{"compound": "BaZnSbH", "space_group": "#129", "method": "r²SCAN+rVV10", "K0 [GPa]": 36}
{"compound": "Cd5TeS4", "space_group": "I-4", "system": "temperature: 600, bands: hse06, carriers: electrons, doping: 19", "method": "r²SCAN's bands fitted to HSE06's (with spin-orbit coupling)", "bandgap of the input band structure (HSE06 with SOC) [eV]": 1.75}